compound & system & functional & remark & result \\
\hline
amorphous indium-zinc oxide (1:5 In:Zn) & Zn atom (bonded to 4 O; 3.18 Å from the defect) at an O vacancy (charge 0; the missing O was bonded to 1 In and 3 Zn; nearest metals Zn at 1.7 Å, Zn at 1.9 Å, Zn at 2.0 Å, In at 2.6 Å and Zn at 3.1 Å) & HSE06 on r²SCAN geometries & such values missed their lab check; a learned potential made the glass; it may ionize in a larger cell; the sign means little, as η is near 1 & quadrupole coupling C_Q of ⁶⁷Zn -11.2 MHz \\
amorphous gallium-zinc oxide (1:1 Ga:Zn) & Zn atom (bonded to 4 O; 3.78 Å from the defect) at an O vacancy holding one H (charge +1; as H on metal; the missing O was bonded to 2 Ga and 1 Zn; nearest metals Ga at 1.8 Å, Zn at 2.0 Å, Ga at 3.1 Å, Ga at 3.5 Å and Zn at 3.6 Å) & HSE06 on r²SCAN geometries & such values missed their lab check; a learned potential made the glass & quadrupole coupling C_Q of ⁶⁷Zn 17.9 MHz \\
amorphous In-Ga-Zn oxide (In:Ga:Zn = 5:1:6) & Zn atom (bonded to 4 O; 3.27 Å from the defect) at an O vacancy with one H 2.6 Å away (charge -1; as H on metal; the missing O was bonded to 2 In and 2 Zn; the metals nearest to the vacant site are In at 1.6 Å, In at 1.9 Å, Zn at 2.6 Å, Zn at 2.7 Å and Zn at 2.9 Å) & LAK on r²SCAN geometries & such values missed their lab check; a learned potential made the glass; it may ionize in a larger cell; metals trap two of the electrons, and in HSE06 such forms are almost never as stable as charge +1 & quadrupole coupling C_Q of ⁶⁷Zn 22.1 MHz \\
amorphous In-Zn oxide (In:Zn = 1:3) & Zn atom (bonded to 4 O; 2.36 Å from the defect) at interstitial H (charge -1; as a hydroxyl; nearest metals Zn at 2.2 Å, Zn at 2.4 Å, Zn at 2.5 Å, Zn at 2.5 Å and Zn at 2.6 Å) & HSE06 on r²SCAN geometries & such values missed their lab check; a learned potential made the glass; it may ionize in a larger cell; metals trap two of the electrons, and in HSE06 such forms are almost never as stable as charge +1 & quadrupole coupling C_Q of ⁶⁷Zn 19.4 MHz \\
amorphous In-Ga-Zn oxide (In:Ga:Zn = 2:1:3) & Zn atom (bonded to 4 O; 3.37 Å from the defect) at interstitial H (charge -1; as H on metal; nearest metals Zn at 1.7 Å, In at 1.8 Å, Zn at 2.7 Å, Zn at 2.8 Å and Zn at 3.0 Å) & HSE06 on r²SCAN geometries & such values missed their lab check; a learned potential made the glass; usually not the lowest form at this charge; includes a lasting rearrangement of the glass; the sign means little, as η is near 1 & quadrupole coupling C_Q of ⁶⁷Zn -25.3 MHz \\
amorphous gallium-zinc oxide (1:5 Ga:Zn) & Zn atom (bonded to 4 O; 3.86 Å from the defect) at an O vacancy holding one H (charge +1; as H on metal; the missing O was bonded to 4 Zn; nearest metals Zn at 1.6 Å, Zn at 2.0 Å, Zn at 2.1 Å, Zn at 2.9 Å and Zn at 3.5 Å) & r²SCAN & such values missed their lab check; a learned potential made the glass & quadrupole coupling C_Q of ⁶⁷Zn 20.1 MHz; field-gradient asymmetry η 0.14 \\
amorphous gallium-zinc oxide (1:2 Ga:Zn) & Zn atom (bonded to 4 O; 3.37 Å from the defect) at an O vacancy (charge 0; the missing O was bonded to 4 Zn; nearest metals Zn at 1.4 Å, Zn at 1.4 Å, Zn at 1.7 Å, Zn at 3.1 Å and Zn at 3.4 Å) & r²SCAN & such values missed their lab check; a learned potential made the glass & quadrupole coupling C_Q of ⁶⁷Zn 21.8 MHz; field-gradient asymmetry η 0.82 \\
amorphous indium-zinc oxide (1:2 In:Zn) & Zn atom (bonded to 5 O; 3.92 Å from the defect) at interstitial H (charge -1; as H on metal; nearest metals Zn at 1.6 Å, In at 1.9 Å, Zn at 2.1 Å, Zn at 2.6 Å and Zn at 3.2 Å) & HSE06 on r²SCAN geometries & such values missed their lab check; a learned potential made the glass; usually not the lowest form at this charge & quadrupole coupling C_Q of ⁶⁷Zn -12.1 MHz \\